r2SCAN gives triclinic Gd₆CrSi₂S₁₄ [P1] a separation of the two highest valence bands in the VBM spin channel of 1.31 eV.

r²SCAN+rVV10 gives trigonal CsMgRuCl₆ [P312] a separation of the two highest valence bands in the VBM spin channel of 0.00 eV.

r2SCAN predicts that tetragonal La₂MnO₂Se₂ [P-4m2] has a separation of the two highest valence bands in the VBM spin channel of 0.00 eV.

r²SCAN+U+rVV10 gives rhombohedral Ag₂CdMnBr₆ [R3] a separation of the two highest valence bands in the VBM spin channel of 0.00 eV.

r2SCAN gives monoclinic NaFeN [P2₁/c] a separation of the two highest valence bands in the VBM spin channel of 0.15 eV.

r²SCAN+U predicts that tetragonal Ta₂WO₆ [P4₂/mnm] has a separation of the two highest valence bands in the VBM spin channel of 0.69 eV.

r²SCAN+U predicts that orthorhombic Li₄CoF₇ [Imm2] has a separation of the two highest valence bands in the VBM spin channel of 0.07 eV.

r²SCAN+U gives tetragonal Mg₃₀AlVO₃₂ [P4/mmm] a separation of the two highest valence bands in the VBM spin channel of 1.50 eV.

r²SCAN+rVV10 predicts that Ag3TcBr7 [Cm] has a separation of the two highest valence bands in the VBM spin channel of 0.12 eV.

r²SCAN+rVV10 gives monoclinic Rb₂PbPuS₄ [P2/m] a separation of the two highest valence bands in the VBM spin channel of 0.32 eV.

r2SCAN gives monoclinic K₂Li₂PuS₄ [C2/m] a separation of the two highest valence bands in the VBM spin channel of 0.09 eV.

r²SCAN+U predicts that perovskite FeTiO₃ [Pnma] has a separation of the two highest valence bands in the VBM spin channel of 0.00 eV.

r2SCAN predicts that monoclinic CeGaSe₂ [P2₁/m] has a separation of the two highest valence bands in the VBM spin channel of 0.00 eV.

r2SCAN predicts that monoclinic Sr₆ZnIr₂O₁₂ [C2/m] has a separation of the two highest valence bands in the VBM spin channel of 0.00 eV.

r²SCAN+U gives NiRuF5 [C2/c] a separation of the two highest valence bands in the VBM spin channel of 0.27 eV.

r²SCAN+rVV10 predicts that orthorhombic UO₂Br [Cmcm] has a separation of the two highest valence bands in the VBM spin channel of 0.04 eV.

r²SCAN+U predicts that tetragonal Cs₂CoNpO₆ [I4/mmm] has a separation of the two highest valence bands in the VBM spin channel of 0.08 eV.

r2SCAN predicts that La2RhRuO8 [P-1] has a separation of the two highest valence bands in the VBM spin channel of 0.01 eV.

r²SCAN+U+rVV10 gives trigonal TlMnScBr₆ [P-31c] a separation of the two highest valence bands in the VBM spin channel of 0.28 eV.

r²SCAN+rVV10 gives Tb7MnBr12 [R-3] a separation of the two highest valence bands in the VBM spin channel of 0.00 eV.

r2SCAN predicts that LiIrF6 [R-3] has a separation of the two highest valence bands in the VBM spin channel of 0.03 eV.

r²SCAN+rVV10 gives CaGdCuTe3 [Cmcm] a separation of the two highest valence bands in the VBM spin channel of 0.01 eV.

r2SCAN predicts that Lu2FeS4 [Fd-3m] has a separation of the two highest valence bands in the VBM spin channel of 0.10 eV.

r2SCAN gives monoclinic GdWO₄Cl [C2/m] a separation of the two highest valence bands in the VBM spin channel of 0.21 eV.

r²SCAN+U predicts that orthorhombic ZnMnF₄ [Pnc2] has a separation of the two highest valence bands in the VBM spin channel of 0.01 eV.

r²SCAN+U predicts that triclinic FePaV₂O₆ [P1] has a separation of the two highest valence bands in the VBM spin channel of 0.03 eV.

r2SCAN gives monoclinic Ba₃CaLa₂Cu₆O₁₃ [Cm] a separation of the two highest valence bands in the VBM spin channel of 0.02 eV.

r2SCAN gives orthorhombic RbBa₂RuO₅ [Immm] a separation of the two highest valence bands in the VBM spin channel of 0.00 eV.

r²SCAN+rVV10 gives trigonal CsPuSnI₆ [P312] a separation of the two highest valence bands in the VBM spin channel of 0.09 eV and a separation of the valence-band edges of the two spin channels of 0.31 eV.

r²SCAN+rVV10 gives Cs2ReI2Cl4 [I4/mmm] a separation of the two highest valence bands in the VBM spin channel of 0.00 eV.

r²SCAN+U+rVV10 predicts that Rb3NaMn2Br8 [P-3m1] has a separation of the two highest valence bands in the VBM spin channel of 0.03 eV.

r2SCAN gives Cu3(PO4)F3 [R3] a separation of the two highest valence bands in the VBM spin channel of 0.00 eV.